transition-state theory on optB88-vdW//r2SCAN+rVV10 run on amorphous SiO2 with 4.1 OH per nm², reaction O-H* + Zr(NMe2)4 → O-Zr(NMe2)3* + HNMe2 (Zr(NMe2)4 = tetrakis(dimethylamido)zirconium) at a full inhibitor layer of acetic acid (bound by AcOH + OH* → C2H3O2* + H2O; 3.4 per nm²), 1.45 nm² cell, gas at 10 Pa (remark: not checked against measurements; from a constrained structure, not a true saddle; one patch of a glass that a learned potential made; the slab has a lower form; with estimated vibrations) finished: log10 of the rate constant of the reaction from the adsorbed state in s⁻¹ (250 °C) = 2.7
transition-state theory on ωB97M-V//r2SCAN+rVV10 run on NH2/NH-terminated amorphous Si3N4 (4.3 NH2/nm², 4.3 NH/nm²), reaction [C4H10N]H* + Ru(EtCp)2 → [C4H10N]Ru(EtCp)* + EtCpH (Ru(EtCp)2 = bis(ethylcyclopentadienyl)ruthenium) at a full inhibitor layer of butylamine (bound by BuNH2 → C4H11N*; 1.7 per nm²), less one molecule per cell,, supercell area 1.16 nm², p_gas = 10 Pa (remark: not checked against measurements; from a constrained structure, not a true saddle; its edge-sharing tetrahedra may be unusually reactive; one patch of a glass that a learned potential made; the slab has a lower form; with estimated vibrations) finished: log10 of the rate constant of the reaction from the adsorbed state in s⁻¹ (250 °C) = -35.9